Simulation summary

## orthorhombic manganese titanium oxide (MnTi2O5) (Cmcm)
HSE06, on the structure from r2SCAN+U results
electronic permittivity: 4.79

## rhombohedral cobalt nickel silicide (CoNiSi4) (R-3m), spin-orbit: if heavy
linear response in r2SCAN results
electron-phonon coupling λ: 0.22

## monoclinic Hf3C2N(131) surface (C2/m)
r²SCAN results
work function: 3.01 eV

## monoclinic bismuth scandium selenide (BiSc3Se6) (C2/m)
HSE results
net moment: 0.00 μB per atom